Calculations on Sn3As4 [P-43m] with r2SCAN+rVV10 and r2SCAN (remark: signs depend on the cell's orientation) yield a piezoelectric coefficient d14 of 8.6 pC/N.
With r2SCAN+rVV10 and HSE06, we obtain for NbP2S6 [P1] (remark: signs depend on the cell's orientation) a piezoelectric coefficient d31 of 0.0 pC/N, a piezoelectric coefficient d32 of 0.0 pC/N, a piezoelectric coefficient d33 of 0.4 pC/N, a piezoelectric coefficient d34 of 0.9 pC/N, a piezoelectric coefficient d35 of -0.3 pC/N and a piezoelectric coefficient d36 of -3.1 pC/N.
Calculations on Ti2FePtSb2 [I-42d] with DFT-r2SCAN (remark: signs depend on the cell's orientation) yield a piezoelectric coefficient d14 of 19.4 pC/N and a piezoelectric coefficient d36 of 31.5 pC/N.
With r2SCAN+rVV10 and r2SCAN, we obtain for MoO2Cl2·H2O [Pmn21] (remark: signs depend on the cell's orientation) a piezoelectric coefficient d15 of 21.4 pC/N, a piezoelectric coefficient d24 of 15.9 pC/N, a piezoelectric coefficient d31 of -3.0 pC/N, a piezoelectric coefficient d32 of -4.5 pC/N and a piezoelectric coefficient d33 of 15.6 pC/N.
Calculations on MgAl2Se4 [I-4] with r2SCAN+rVV10 and r2SCAN (remark: signs depend on the cell's orientation) yield a piezoelectric coefficient d14 of 5.0 pC/N, a piezoelectric coefficient d15 of -1.0 pC/N, a piezoelectric coefficient d31 of -1.7 pC/N and a piezoelectric coefficient d36 of 8.5 pC/N.
Calculations on Y4O(NO3)(OH)9 [P21] with DFT-r2SCAN (remark: signs depend on the cell's orientation) yield a piezoelectric coefficient d14 of 1.4 pC/N, a piezoelectric coefficient d16 of -1.5 pC/N, a piezoelectric coefficient d21 of -0.9 pC/N, a piezoelectric coefficient d22 of 2.3 pC/N, a piezoelectric coefficient d23 of -0.7 pC/N and a piezoelectric coefficient d25 of 0.9 pC/N.
With r2SCAN+U and PBEsol+U, we obtain for La5Mo4O16 [P1] (remark: signs depend on the cell's orientation) a piezoelectric coefficient d11 of 1.2 pC/N, a piezoelectric coefficient d12 of -0.2 pC/N, a piezoelectric coefficient d13 of -0.9 pC/N, a piezoelectric coefficient d14 of -0.2 pC/N, a piezoelectric coefficient d15 of -4.4 pC/N and a piezoelectric coefficient d16 of 0.8 pC/N.
Calculations on BaCa2SbAs [P4mm] with r2SCAN+rVV10 and r2SCAN (remark: signs depend on the cell's orientation) yield a piezoelectric coefficient d15 of 0.2 pC/N, a piezoelectric coefficient d31 of 15.5 pC/N and a piezoelectric coefficient d33 of -40.5 pC/N.
Calculations on Y4Zr3O12 [P1] with DFT-r2SCAN (remark: signs depend on the cell's orientation) yield a piezoelectric coefficient d11 of -0.1 pC/N, a piezoelectric coefficient d12 of 1.2 pC/N, a piezoelectric coefficient d13 of -0.4 pC/N, a piezoelectric coefficient d14 of -0.4 pC/N, a piezoelectric coefficient d15 of -0.4 pC/N and a piezoelectric coefficient d16 of -1.2 pC/N.
Calculations on Cu2CrS4 [I-42m] with r2SCAN+rVV10 and r2SCAN (remark: signs depend on the cell's orientation) yield a piezoelectric coefficient d14 of -6.4 pC/N and a piezoelectric coefficient d36 of 1.4 pC/N.
With r2SCAN+U and HSE06, we obtain for vanadyl molybdate (VMoO5) [Cm] (remark: signs depend on the cell's orientation) a piezoelectric coefficient d31 of -2.4 pC/N, a piezoelectric coefficient d32 of 1.7 pC/N, a piezoelectric coefficient d33 of -4.2 pC/N and a piezoelectric coefficient d35 of 4.5 pC/N.
With r2SCAN and HSE06, we obtain for Gd3ZnAlS7 [P63] (remark: signs depend on the cell's orientation) a piezoelectric coefficient d14 of 1.4 pC/N, a piezoelectric coefficient d15 of 2.9 pC/N, a piezoelectric coefficient d31 of 4.0 pC/N and a piezoelectric coefficient d33 of -16.8 pC/N.
With DFT-r2SCAN, we obtain for Ga3SiCN3 [Pm] (remark: signs depend on the cell's orientation) a piezoelectric coefficient d11 of 1.9 pC/N, a piezoelectric coefficient d12 of -0.9 pC/N, a piezoelectric coefficient d13 of -1.0 pC/N, a piezoelectric coefficient d15 of -0.3 pC/N, a piezoelectric coefficient d24 of -0.9 pC/N and a piezoelectric coefficient d26 of -1.8 pC/N.
With r2SCAN+rVV10 and r2SCAN, we obtain for AgGaP2S6 [C2] (remark: signs depend on the cell's orientation) a piezoelectric coefficient d34 of 1.6 pC/N and a piezoelectric coefficient d36 of -0.2 pC/N.
Calculations on Ga2TeSe2 [I41md] with r2SCAN+rVV10 and r2SCAN (remark: signs depend on the cell's orientation) yield a piezoelectric coefficient d15 of -2.0 pC/N, a piezoelectric coefficient d31 of -1.4 pC/N and a piezoelectric coefficient d33 of 1.5 pC/N.
With DFT-r2SCAN, we obtain for Sr4Sn4O11 [P1] (remark: signs depend on the cell's orientation) a piezoelectric coefficient d21 of 11.8 pC/N, a piezoelectric coefficient d22 of 0.2 pC/N, a piezoelectric coefficient d23 of 5.1 pC/N, a piezoelectric coefficient d24 of 2.3 pC/N, a piezoelectric coefficient d25 of -5.6 pC/N and a piezoelectric coefficient d26 of -27.9 pC/N.
Calculations on MgSc2SnO6 [R3] with DFT-r2SCAN (remark: signs depend on the cell's orientation) yield a piezoelectric coefficient d11 of -0.2 pC/N, a piezoelectric coefficient d14 of 1.2 pC/N, a piezoelectric coefficient d15 of 1.8 pC/N, a piezoelectric coefficient d22 of 0.8 pC/N, a piezoelectric coefficient d31 of -0.5 pC/N and a piezoelectric coefficient d33 of -1.0 pC/N.
With DFT-r2SCAN, we obtain for Mg2ZnCrN4 [I-42m] (remark: signs depend on the cell's orientation) a piezoelectric coefficient d14 of -7.6 pC/N and a piezoelectric coefficient d36 of -5.4 pC/N.
Calculations on Ga3AsTe2Se [Cm] with r2SCAN+rVV10 and r2SCAN (remark: signs depend on the cell's orientation) yield a piezoelectric coefficient d11 of 2.0 pC/N, a piezoelectric coefficient d12 of 0.5 pC/N, a piezoelectric coefficient d13 of 0.1 pC/N, a piezoelectric coefficient d15 of 5.8 pC/N, a piezoelectric coefficient d24 of 3.8 pC/N and a piezoelectric coefficient d26 of 3.7 pC/N.
Calculations on NiS3O9 [Cc] with r2SCAN+U and HSE06 (remark: signs depend on the cell's orientation) yield a piezoelectric coefficient d31 of 3.7 pC/N, a piezoelectric coefficient d32 of -5.6 pC/N, a piezoelectric coefficient d33 of 0.6 pC/N and a piezoelectric coefficient d35 of -5.1 pC/N.
With r2SCAN+rVV10 and r2SCAN, we obtain for SrAl2Te4 [I422] (remark: signs depend on the cell's orientation) a piezoelectric coefficient d14 of -3.6 pC/N.
With r2SCAN+U and HSE06, we obtain for Cu8Fe2O5(PO4)4 [C2] (remark: signs depend on the cell's orientation) a piezoelectric coefficient d14 of -2.8 pC/N, a piezoelectric coefficient d16 of -1.5 pC/N, a piezoelectric coefficient d21 of -0.5 pC/N, a piezoelectric coefficient d22 of -0.9 pC/N, a piezoelectric coefficient d23 of 0.5 pC/N and a piezoelectric coefficient d25 of -1.4 pC/N.
Calculations on MgMn2Ge4O12 [C2] with r2SCAN+U and HSE06 (remark: signs depend on the cell's orientation) yield a piezoelectric coefficient d14 of 0.6 pC/N, a piezoelectric coefficient d16 of 2.3 pC/N, a piezoelectric coefficient d21 of 3.4 pC/N, a piezoelectric coefficient d22 of 1.6 pC/N, a piezoelectric coefficient d23 of -2.6 pC/N and a piezoelectric coefficient d25 of -3.2 pC/N.
Calculations on half-Heusler NbCoGe with DFT-r2SCAN (remark: signs depend on the cell's orientation) yield a piezoelectric coefficient d14 of -5.0 pC/N.
With DFT-r2SCAN, we obtain for Sr2ZnGe2OS6 [P-421m] (remark: signs depend on the cell's orientation) a piezoelectric coefficient d14 of -7.6 pC/N and a piezoelectric coefficient d36 of -4.2 pC/N.
With r2SCAN+U and PBEsol+U, we obtain for V3S5 [P1] (remark: signs depend on the cell's orientation) a piezoelectric coefficient d11 of 7.3 pC/N, a piezoelectric coefficient d12 of 8.5 pC/N, a piezoelectric coefficient d13 of -13.3 pC/N, a piezoelectric coefficient d14 of 5.6 pC/N, a piezoelectric coefficient d15 of -4.6 pC/N and a piezoelectric coefficient d16 of -4.5 pC/N.
With r2SCAN+rVV10 and r2SCAN, we obtain for ZrTiS6 [Pm] (remark: signs depend on the cell's orientation) a piezoelectric coefficient d11 of 0.2 pC/N, a piezoelectric coefficient d12 of 0.0 pC/N, a piezoelectric coefficient d13 of 0.0 pC/N, a piezoelectric coefficient d15 of -1.0 pC/N, a piezoelectric coefficient d24 of 2.3 pC/N and a piezoelectric coefficient d26 of 0.3 pC/N.
With r2SCAN+U and HSE06, we obtain for CaLa3Co2O8 [Cm] (remark: signs depend on the cell's orientation) a piezoelectric coefficient d31 of -0.1 pC/N, a piezoelectric coefficient d32 of -0.1 pC/N, a piezoelectric coefficient d33 of -1.3 pC/N and a piezoelectric coefficient d35 of 1.3 pC/N.
Calculations on SrCa3Sn4O12 [Pm] with DFT-r2SCAN (remark: signs depend on the cell's orientation) yield a piezoelectric coefficient d31 of 0.0 pC/N, a piezoelectric coefficient d32 of 0.1 pC/N, a piezoelectric coefficient d33 of -0.2 pC/N and a piezoelectric coefficient d35 of -0.3 pC/N.
With DFT-r2SCAN, we obtain for Cu3NbTe2S2 [Cmm2] (remark: signs depend on the cell's orientation) a piezoelectric coefficient d15 of 5.1 pC/N, a piezoelectric coefficient d24 of -7.5 pC/N, a piezoelectric coefficient d31 of 0.3 pC/N, a piezoelectric coefficient d32 of -2.6 pC/N and a piezoelectric coefficient d33 of 0.2 pC/N.
Calculations on MnFe(PO4)2 [Pmc21] with r2SCAN+U and HSE06 (remark: signs depend on the cell's orientation) yield a piezoelectric coefficient d15 of -5.2 pC/N, a piezoelectric coefficient d24 of 5.7 pC/N, a piezoelectric coefficient d31 of 0.3 pC/N, a piezoelectric coefficient d32 of 1.8 pC/N and a piezoelectric coefficient d33 of 0.4 pC/N.
With r2SCAN+rVV10 and r2SCAN, we obtain for Bi4Te3S3 [R3m] (remark: signs depend on the cell's orientation) a piezoelectric coefficient d15 of 25.8 pC/N, a piezoelectric coefficient d22 of 7.3 pC/N, a piezoelectric coefficient d31 of -0.4 pC/N and a piezoelectric coefficient d33 of 10.5 pC/N.